Task: estimate the LDA result for a bromine atom occupying a tellurium lattice site (6-fold site) in Sn2Sb2STe4 [P-3m1] (1 of 16 replaced) (remark: doubtful: it includes the strain energy of another functional's geometry).
Answer: substitution energy -0.36 eV

Q: What does r2SCAN+D4 give for neutral antisite gallium on the arsenic sublattice (site 7 of 8) in Al3GaAs4 [P3m1] (64 atoms per supercell) (remark: doubtful)?
A: The net spin moment of the cell is 0.208 μB and the largest spin moment on one atom is 0.035 μB.

Task: estimate the r²SCAN result for the (110) facet of RuNbTa2 [Fm-3m] (film 13.5 angstroms in thickness).
Answer: mean distance to the nearest neighbour 2.713 Å, distance between the film's outermost nuclei 11.59 Å and shortest distance between two atoms 2.649 Å

Task: estimate the r2SCAN+rVV10 result for neutral antisite molybdenum on the tellurium sublattice in Mo2SSe2Te [R3m] (24 atoms per supercell).
Answer: net spin moment of the cell 2 μB and largest spin moment on one atom 1.658 μB

Task: estimate the vdW-DF-cx result for a gold atom occupying a rhodium lattice site (site 1 of 2) in Rh3Ir [I4/mmm] (1 of 24 replaced) (remark: doubtful: it includes the strain energy of another functional's geometry).
Answer: substitution energy 0.82 eV

Q: What does PET-OMAD-S (machine-learned potential) give for a neutral Zn-on-In antisite in Mg5ZnIn2 [C2/m] (32-atom cell, from the pure elements)?
A: The formation energy is 0.23 eV.

Q: What does HISS give for Zr3PtNi2Zn3 [P31m]?
A: The density of states within about 0.4 eV of the Fermi level is 0.516 states/eV per atom.

Q: What does PET-OMat-S (machine-learned potential) give for PbCu4GeS4Se2 [Cm]?
A: The transverse speed of sound in a polycrystal is 2.021 km/s and the elastic Debye temperature is 244.1 K.

Q: What does r²SCAN give for the (010) facet of SnAu2In2 [P21/m] (film 9.4 angstroms in thickness)?
A: The mean distance to the nearest neighbour is 2.782 Å, the distance between the film's outermost nuclei is 7.600 Å and the shortest distance between two atoms is 2.712 Å.

Q: What does HSE06 give for a zirconium atom occupying a gallium lattice site in zinc blende GaP (1 of 16 replaced)?
A: The calculated widest gap near the Fermi level is 1.525 eV, the calculated gap between filled and empty levels is 0.000 eV, the net spin moment of the cell is 1 μB and the largest spin moment on one atom is 0.472 μB.
Measurements on undoped GaP (zinc-blende, F-43m) find a band gap of 2.3 eV (indirect).

Task: estimate the SCAN+rVV10 result for GaIn4As2Sb3 [Imm2] (remark: doubtful: it includes the strain energy of another functional's geometry).
Answer: formation energy -0.17 eV/atom

Task: estimate the HSE06 result for a carbon atom occupying a germanium lattice site (next to 2 Ge and 2 Sn) in Sn5Ge5Si2 [Pm] (1 of 10 replaced).
Answer: density of states within about 0.4 eV of the Fermi level 0.079 states/eV per atom

Q: What does PBEsol give for the (11-20) facet of NiPdCo4 [P-6m2] (film 5.1 angstroms in thickness)?
A: The work function is 4.56 eV.

Task: estimate the MACE-MPA-0 (machine-learned potential) result for BaLi2O2 [P-3m1].
Answer: volume 14.1 Å³/atom

Q: What does r²SCAN give for a tellurium atom occupying a sulfur lattice site (6-fold site) in ZnSc3Ca3S8 [R-3m] (1 of 16 replaced)?
A: The substitution energy is 2.42 eV.

Q: What does r²SCAN give for PtIr3Nb4Ca2 [Amm2] (remark: doubtful: the cell and its end members may not have kept one structure)?
A: The energy of mixing from CaNb2Ir2 and CaNb2Pt2 in the I4/mmm structure is -7.305 meV/atom.